Computed values

formula & space group & case & method & remark & result \\
\hline
a-SiO$_2$ terminated by OH at an areal density of 4.1 nm⁻² & - & band of the bend of CH bonded to two C and Ru (mixed with the C-C stretch of CH bonded to two C and Ru; the 3rd highest in wavenumber of 4 such; 2 modes per cell) at the reacting site before the step O-H* + O-Ru(C5H5)* → (O)2Ru* + CpH (earlier: RuCp2 binds at O-H and loses Cp as CpH), 1.5 nm² cell & rev-vdW-DF2 & such values missed their lab check in r2SCAN+rVV10; one small patch, and a learned potential made the glass & intensity-weighted average harmonic wavenumber 983 1/cm \\
zinc-blende Si$_{0.5}$Ge$_{0.5}$ & F$\bar{4}$3m & Pd-on-Si substitution (Pd$_\text{Si}$), an ordered alloy, charge -1, spin 1/2, about C1 symmetry, nucleus: Si with 4 Ge at 2.39 to 2.41 Å, 3.91 Å from the atom with the most spin & PBEsol on HSE06 geometries & not the lowest state that a search found; the ground state is unsure; sensitive to the k-mesh; rough, as it's sensitive to the k-mesh; the isotropic part lacks core polarization & isotropic ²⁹Si hyperfine parameter A$_{iso}$ -7.34 MHz; anisotropic HF interaction constant b for ²⁹Si (defined by A∥ = a + 2b) -1.18 MHz \\
gaseous SbCl2(NHtBu) & - & name: (tert-butylamido)dichloroantimony & ωB97M-V without VV10//ωB97X-D3(BJ) & not checked against measurements & rotationally averaged electronic polarisability in the static limit 19.0 Å³ \\
amorphous In-Ga mixed oxide with a molar In-to-Ga ratio of 1:2 & - & O atom (bonded to 1 In and 2 Ga at 1.78 to 2.25 Å), defect-free, quenched sample 4 & HSE06 on r2SCAN geometries & such values missed their lab check; a learned potential made the glass & nuclear quadrupole coupling constant C_Q of ¹⁷O 4.92 MHz \\
copper on the indium site near the interface of a-HfO$_2$ on a-In$_3$GaZn$_2$O$_8$ & - & 0.6 Å into the amorphous In3GaZn2O8 from interface 2, at a site bonded to 6 O & hybrid DFT (HSE06) & one site in one model; not converged with the cell's size; includes rebonding & vertical charge transition level above the VBM of amorphous In$_3$GaZn$_2$O$_8$ (charge 0 → -1) 2.56 eV; relaxation energy after the vertical transition from charge 0 to -1 1.41 eV; configuration-coordinate difference ΔQ between the 0 and -1 charge states 16.2 amu^½ Å \\
reactant complex of the gas-phase abstraction ScCp2Cl + H → ScCp2 + HCl & - & doublet & ωB97X-D3(BJ) & - & interatomic distance R(Sc-Cl) for the bond cleaved during the reaction 2.45 angstrom; scandium-chlorine bond order from Mayer analysis for the bond that the reaction breaks 0.79; d(H–Cl) for the bond formed by the reaction 1.95 angstrom; H–Cl Mayer BO (bond made in the reaction) 0.24 \\
substitutional W on an Zn site with added H near the amorphous Al$_2$O$_3$/amorphous InGaZn$_4$O$_7$ interface & - & 6.9 Å into the amorphous InGaZn4O7 from interface 1 & DFT (r2SCAN) & one site in one model; this method missed its lab check & O-H bond length, charge state +5 0.976 angstrom; ν̃_harm(O-H), charge state +5 3524 1/cm; anharmonic O-H stretch wavenumber, charge state +5 3293 1/cm; harmonic O–D stretching frequency, charge state +5 2565 1/cm; anharmonic O-deuterium stretching vibrational frequency in the +5 charge state 2443 1/cm \\
amorphous Ga-Zn mixed oxide with a molar Ga-to-Zn ratio of 1:1 & - & O atom (bonded to 2 Ga and 1 Zn; 2.95 Å from the defect) at an O vacancy holding two H (charge 0; as two H on metals; the missing O was bonded to 1 Ga and 2 Zn; nearest metals Ga at 1.8 Å, Zn at 2.0 Å, Zn at 2.1 Å, Zn at 2.8 Å and Zn at 3.7 Å) & DFT (r2SCAN) & not checked against measurements; a learned potential made the glass; with the core hole its sign may differ & O 1s BE shift (initial state only) vs. mean O BE of the defect-free film 0.11 eV; initial-state O 1s core-level binding energy shift relative to the same atom in the defect-free structure 0.24 eV \\
the reaction Ni(dmap)2* → Ni(dmap)* + dmap* on Ni/Si-terminated NiSi(111) precovered with 3.9 I per nm² & - & 1.54 nm² cell, dmap: 1-dimethylamino-2-propoxide & RPBE//rev-vdW-DF2 & - & E$_{TS}$ − E$_{IS}$, with the adsorbed reactant as initial state 0.28 eV \\
lone Bi ad-atom directly on RuAl(110), with no layer in between & - & - & transition-state theory on r2SCAN+rVV10 with rev-vdW-DF2's prefactor & this method missed its lab check on barriers; the program warned about an electronic state; the slab's magnetism may be an artefact & per-path rate constant for hopping in the lowest-barrier direction at 25 °C 360 s⁻¹; per-path rate constant for hopping in the lowest-barrier direction at 100 °C 31000 s⁻¹; per-path rate constant for hopping in the lowest-barrier direction at 250 °C 4.9e+06 s⁻¹; per-path rate constant for hopping in the lowest-barrier direction at 400 °C 8.2e+07 s⁻¹ \\
Si & - & substitutional Pt neighboring an O interstitial (Pt$_\text{Si}$–O$_\text{i}$), in its lowest form at each charge & DFT (r2SCAN) & - & relaxation volume of the defect with charge 0 9.8 Å³; minimum dE_f/dε over defect orientations for biaxial tensile strain in the (001) plane, charge state 0 -140 meV/%; biaxial strain coefficient of the defect formation energy ((001) plane, tensile positive), highest value over all orientations, charge state 0 55 meV/%; strain derivative of the defect formation energy for uniaxial stress along [110] (tensile strain positive), charge state 0, minimum over defect orientations -145 meV/%; highest slope of formation energy vs. tensile strain among defect orientations, uniaxial stress along [110], charge 0 81 meV/% \\
Ge–N bond cleavage in GeF$_3$-NH$_2$ (a cluster model of an oxidized germanium nitride surface) by HCl in aqueous solution & - & 3 further explicit waters, etchant at 1 mol/L, its parts already together, associative path & PBE0-D3(BJ)/SMD//B3LYP-D4 & this method missed its lab check; no saddle was found, so a constrained structure stands in for it & ΔG of TS1 for Ge-Cl bond formation at 25 °C with respect to the separate reactants 28.3 kJ mol⁻¹ \\
single CO on free-standing 1L 1H-MoS$_2$ (one molecule) with one Mo and all six of its S neighbours missing & - & - & rev-vdW-DF2 on r2SCAN+rVV10 geometries & r2SCAN+rVV10 missed its lab check on the few such cases measured; the empty opening is metastable; one such state, which may not be the lowest & energy of the chemisorbed state relative to the free gas molecule -2.68 eV \\
substitutional B on the Ti site in amorphous Ru$_{50}$Ti$_{50}$ & - & mean over sites & PBEsol on r2SCAN geometries & not checked against measurements; a learned potential made the glass; only 1 site gave a value; sites were chosen for an easy hop of the host's atom & vacancy binding energy, E$_b$, with a neighbouring Ti vacancy (positive if attractive) 0.55 eV; migration barrier into a neighboring Ti vacancy 0.30 eV \\
TS2, H$_3$O⁺-mediated aqueous hydrolysis of Si-N in the cluster Si(NH$_2$)$_3$-NH$_2$ (silicon nitride model) & - & 6 further explicit waters, etchant at 1 mol/L, associative path; at this point: H transfer & B3LYP-D4/C-PCM & - & Si(central)–N(leaving) bond length 2.045 angstrom; unsigned wavenumber of the imaginary mode 335 1/cm \\
O vacancy with added Cl near the amorphous HfO$_2$/amorphous InGaZnO$_4$ interface & - & 0.0 Å into the amorphous HfO2 from interface 1 & DFT (r2SCAN) & one site in one model; includes a wider rearrangement of the stack; a lower structure may be missing; not checked against measurements & ΔE of the passivation reaction with Cl$_2$ molecules as reference, E$_F$ = midgap of a-InGaZnO$_4$ (ΔE < 0 exothermic) -1.38 eV; ΔE$_{pass}$ for HCl → passivated defect + 1/2 H$_2$, E$_F$ at midgap of a-InGaZnO$_4$ (negative = exothermic) -0.42 eV \\
a-HfO$_2$ on a-SiO$_2$ & - & Hf atom (bonded to 2 H at 1.88 to 1.92 Å and 5 O at 2.01 to 2.33 Å; bonded to the added H; 1.4 Å into the amorphous HfO2 from the interface) at an O vacancy with added 2 H (charge -2; 1.1 Å into the amorphous HfO2 from the interface) in a stack & PBEsol ΔSCF on HSE06 geometries & atoms' shifts narrowly missed their lab check; one small model of the interface; the frozen core made Hf's shifts 21% too large in test molecules & E$_B$ − ⟨E$_B$⟩ for Hf 4f (average taken inside the amorphous HfO$_2$ without the defect) -1.54 eV; Hf 4f initial-state shift with respect to the average binding energy in the interior of the amorphous HfO$_2$ without the defect -1.29 eV; final-state contribution to the Hf 4f core-level shift relative to the mean line inside defect-free amorphous HfO$_2$ -0.25 eV \\
β-Ga2O3 & C2/m & F on O's site next to Fe on Ga's site, charge +1, spin 5/2, on the O site with 3 Ga at a mean 1.91 Å and the Ga site with 6 O at a mean 2.00 Å, about C1 symmetry, nucleus: O with 3 Ga at 1.89 to 2.05 Å and 1 Fe at 2.10 Å, 2.1 Å from the atom with the most spin & DD-PBE0 on HSE06 geometries & - & ¹⁷O Fermi contact term -9.25 MHz; A$_{dip}$(¹⁷O) (A∥ = A$_{iso}$ + 2A_dip) -2.42 MHz; ¹⁷O quadrupolar coupling constant C$_Q$ -2.47 MHz; N↑ − N↓ in the atom's Voronoi cell 0.074 electrons \\
ordered Hf$_{0.5}$Zr$_{0.5}$O$_2$ & Pc & F-on-O substitution neighboring a La-on-Zr substitution (F$_\text{O}$–La$_\text{Zr}$), polar orthorhombic phase, Hf and Zr in alternate (001) planes, charge 0, on the O site with 2 Zr at 2.04 to 2.16 Å and 1 Hf at 2.13 Å, atom: F with 1 Hf at 2.11 Å, 1 Zr at 2.21 Å, 1 La at 2.27 Å and 4 O at 2.33 to 2.70 Å, part of the defect & HSE06 ΔSCF on r2SCAN geometries & such values missed their lab check, which had only other elements & F 1s core-level binding energy shift relative to substitutional F on the O site in charge state +1 -0.03 eV \\
TaN & P-6m2 & cleavage through a sheet of C on N sites in the (10-10) plane, WC-type structure, 2.95 C per nm² or 1 per 4 primitive cells of the plane, neutral cell, cut between atomic planes 1.70 Å apart, with N outermost on one side and Ta on the other & DFT (r2SCAN) & not checked against measurements; r2SCAN probably overstates the clean faces' magnetism; the clean faces are a reconstruction, which may need heat to form & relaxed ΔW$_{sep}$ per C atom (bulk-to-surface E$_{seg}$, negative if embrittling) 0.17 eV; relative change in relaxed cleavage energy compared with the pristine crystal 2.0 %; relaxed work of separation W$_{sep}$ (both surfaces combined) 4.25 J m⁻² \\
amorphous In-Ga mixed oxide with a molar In-to-Ga ratio of 1:5 & - & O atom (bonded to 1 In and 2 Ga at 1.86 to 2.07 Å), defect-free, quenched sample 4 & HSE06 on r2SCAN geometries & such values missed their lab check; a learned potential made the glass & nuclear quadrupole coupling constant C_Q of ¹⁷O 5.75 MHz \\
Al$_3$Hf & I4/mmm & unsupported nanowire of diameter 0.47 nm with its axis along [100], made, D022 structure, 4 atoms per repeat, as Al3Hf & RPBE on rescaled r2SCAN geometries & this method missed its lab check on elements' work functions & work function 3.82 eV \\
hydroxylated wurtzite ZnO(0001) surface with 5.6 OH per nm² in bridge sites & - & surface Zn atom (bonded to 4 O; 1.3 Å below the adsorbate-free surface's top heavy atom) beside intact adsorbed trisilylamine, coverage 0.92 per nm² & r2SCAN on r2SCAN+rVV10 geometries & the slab has an unscreened polarization field; at best metastable, as a reacted form is lower; a bond of the surface opens & ground-state Bader charge of Zn 1.29 e; Zn Bader charge (core-hole state, incl. hole charge) 1.88 e \\
bare MgO(100) & - & recoil ejection of Mg from the surface, kick 50° from the outward normal at a random open azimuth to the Mg atom, which has 5 Mg-O bonds to the surface and lies 0.04 Å below the highest atom, 1.41 nm² cell at 0 K, one trajectory after a recoil of 18.21 eV & r2SCAN molecular dynamics & - & peak restoring force on Mg 3.44 eV/Å; height gained by the magnesium atom at the force maximum 2.06 angstrom; outgoing angle θ$_{out}$ measured from the normal as the Mg gets clear of the surface 63 °; lateral kinetic energy of the Mg atom as it clears the surface 0.88 eV; slab kinetic energy as the Mg atom clears the surface 2.24 eV; maximum atomic displacement in the slab as the Mg atom clears the surface 2.70 angstrom \\